DFT results

According to HSE06@PBE, HfZrPb₂O₆ in Pmm2 (uniaxially strained by +1.6% along [001]) has a calculated Eg^dir of 3.835 eV.

According to MACE-MPA-0 (machine-learned potential), D022 HfAl3 in I4/mmm has an enthalpy of formation of -0.39 eV per atom.

According to TPSS, TaZrYLu in Pmm2 (under an applied pressure of 8 GPa) has a DOS near EF (about ±0.2 eV) of 0.915 states/eV per atom and a mean Fermi velocity ⟨vF⟩ of 2.710 10⁵ m/s.

According to GFN1-xTB (tight binding), ordered Ga₁.₅Al₀.₅O₃ in R3 has a single-crystal elastic constant C44 of 10.04 GPa, a VRH Poisson's ratio of 0.417, a polycrystalline longitudinal sound velocity of 5.649 km/s, a transverse wave speed cT in a polycrystalline solid of 2.131 km/s and a θD from elastic constants of 330.5 K.

At the PBEsol level, Ti₂FeS₂Se₂ in C2/m (under an applied pressure of 20 GPa) shows a longest Se–neighbour distance in the first coordination sphere of 2.510 angstrom and a relative change in volume ΔV/V0 of -12.01 %.

At the TASK level, antiperovskite Na₃OCl (ε_biax = -1% in the (111) plane) shows an electron effective mass m* of 0.46 m_e.

According to LDA, AlCuAgPt in Pmmm has a DOS near EF (about ±0.2 eV) of 0.358 states/eV per atom and a mean Fermi velocity ⟨vF⟩ of 7.277 10⁵ m/s.

According to PBE, ordered Ge₀.₆₂₅Si₀.₃₇₅ in Cm (ε_biax = -3% in the (001) plane) has a longest Ge–neighbour distance in the first coordination sphere of 2.471 angstrom and a strain perpendicular to the (001) plane of 1.678 %.